Formula & Space group & Case & Theory & Remark & Result & experiment \\
\hline
Re4 S2 Se5 Te1 & P3m1 & - & PBE+D3(BJ) & - & volume 18.8 Å³/atom & - \\
Al4 Co1 Cu2 Ni1 & P4/mmm & (1,1) superlattice & PBEsol & - & net moment 0.06 μB/atom & - \\
Ba1 O6 Sn1 Sr1 Ta1 & P4mm & (1,1) superlattice & r2SCAN & - & energy of formation -2.81 eV/atom & - \\
Cu2 Ga1 In1 O4 & P$\bar{3}$m1 & (1,1) superlattice & LDA & doubtful & hole mass (harmonic mean over directions) 2.395 m_e & - \\
ordered MgTe$_{0.5}$Se$_{0.5}$ & P4/mmm & (1,1) superlattice & PBEsol+SOC & - & hole mass (harmonic mean over directions) 0.289 m_e & - \\
B1 silver chloride & - & - & PBE & doubtful: it includes the strain energy of another functional's geometry & energy of formation -0.58 eV/atom & formation enthalpy -127 kJ/mol, or -0.6581 eV/atom (298.15 K) \\
AlCdC2Ni6 & P4/mmm & 1 + 1 superlattice & MACE-MPA-0 (machine-learned potential) & - & volume 11.1 Å³/atom & - \\
Cr1 N2 W1 & P6$_3$/mmc & - & PBEsol & - & volume 9.1 Å³/atom & - \\
SrCoO2 & P4/mmm & - & PBE & - & calculated band gap 0.00 eV & - \\
C2 Fe1 Mn1 O6 & R32 & (2,2) superlattice & CHGNet 0.3.0 (machine-learned potential) & not the ground state & volume 10.5 Å³/atom & - \\
Ba1 Mo2 O6 Sr1 & P4/mmm & - & PW91 & - & density of states within about 0.4 eV of the Fermi level 0.378 states/eV per atom & - \\
In2AlAs2Sb & Imm2 & - & PBE & - & energy of formation -0.22 eV/atom & - \\
Nb1 S2 Se2 W1 & Pm & (2,2) superlattice & PBE+D3(BJ) & - & density 7.213 g/cm³; mean distance to the nearest neighbour 2.473 Å; lattice constant a 5.701 Å; lattice constant b 3.287 Å; lattice constant c 24.56 Å; β of the conventional cell 93.72 ° & - \\
ordered In$_{0.5}$Ga$_{0.5}$Se & - & 2D sheet, double layer, interlayer rotation 180°, Se at the In top site & SevenNet-0+D3(BJ) (machine-learned potential) & - & binding energy of the two layers 0.291 J/m² & - \\
SrBaZr2O6 & P4/mmm & - & PBEsol & - & volume 14.4 Å³/atom & - \\
K1 La1 O6 Ti2 & Pmm2 & - & PBEsol & doubtful & mean electron mass 0.60 m_e & - \\
Ti$_2$AlN MAX phase & - & - & LDA & - & volume 12.5 Å³/atom & - \\
NiPd & P-3m1 & 2 + 2 superlattice & PBE & - & volume 13.4 Å³/atom & - \\
Br1 Cl1 Pd1 & P2/c & (2,2) superlattice & LDA & - & calculated band gap 0.26 eV & - \\
I6 Mg1 Sn2 & P$\bar{3}$1m & - & revPBE+D3(BJ) & - & calculated band gap 1.26 eV & - \\
Sc2TaNbAuAg & Cm & 1 + 1 superlattice & PBE & - & energy of formation -0.10 eV/atom & - \\
gallium selenide & - & 2D sheet, 2L, θ = 180°, Se-over-hollow registry & HSE06@PBE & - & ionization energy 5.83 eV & - \\
ordered PdGe$_{0.5}$Si$_{0.5}$ & Pmn2$_1$ & - & PBE & - & density of states within about 0.4 eV of the Fermi level 0.283 states/eV per atom & - \\
silver niobate & R$\bar{3}$c & - & PBE0@PBE & - & calculated band gap 3.98 eV & AgNbO3 (perovskite): band gap 2.8 eV \\